1. TiMoAl2 (Imm2): optB88-vdW theoretical energy gap 0.00 eV
2. Pt2Ni8Ga (C2/m), (100) surface, 12.3 Å film: DFT-HSE06 theoretical energy gap 0.00 eV
3. tetragonal Cs$_2$ZnSnSe$_4$ (I$\bar{4}$2m, No. 121): DFT (LDA) theoretical energy gap 1.59 eV
4. tetragonal Ba$_4$Mg$_4$PbGe$_3$ (I4mm, No. 107): DFT-HSE06 theoretical energy gap 0.00 eV
5. tetragonal Ti$_5$PtZn$_2$ (I4/mmm, No. 139): TM theoretical energy gap 0.00 eV
6. cubic V$_4$CuTe$_8$(001) slab (F$\bar{4}$3m, No. 216), 16.1 Å thick layer: DFT-HSE06 theoretical energy gap 0.00 eV
7. hexagonal Zr$_2$V$_3$Ir (P6$_3$/mmc, No. 194): HSE12s theoretical energy gap 0.00 eV
8. Re₂SSe₂Te (No. 2), free-standing 2D crystal, 1 monolayer: LAK theoretical energy gap 1.41 eV
9. tetragonal ordered Sc$_{0.5}$In$_{0.25}$Al$_{0.25}$N(110) slab (P4mm, No. 99), 6.7 Å thick layer: DFT-PBEsol theoretical energy gap 1.05 eV
10. tetragonal Fe$_6$GaGe (P4/mmm, No. 123): PBEsol+DMFT theoretical energy gap 0.00 eV
11. WPt3 (Pmmn), (001) surface, 9.7 Å film: AM05 theoretical energy gap 0.00 eV
12. trigonal ordered Cs$_{0.5}$K$_{0.5}$NaTe(11$\bar{2}$0) slab (P$\bar{3}$m1, No. 164), 10.7 Å thick layer: DFT-HSE06 theoretical energy gap 2.46 eV
13. YNi$_2$Zn$_4$, (100)-cut slab, thickness ≈ 10 Å, indices referred to the ordered cell: HISS theoretical energy gap 0.00 eV
14. CaSb (P63/mmc), (10-10) surface, 8.2 Å film: DFT-r2SCAN theoretical energy gap 0.00 eV
15. orthorhombic Ir$_3$CoSi$_2$(110) slab (Pmc2$_1$, No. 26), 6.9 Å thick layer: DFT-HSE06 theoretical energy gap 0.00 eV
16. orthorhombic ordered AgZn$_2$Al$_{0.5}$Ga$_{0.5}$Se$_4$ (Amm2, No. 38): DFT-PBEsol theoretical energy gap 0.84 eV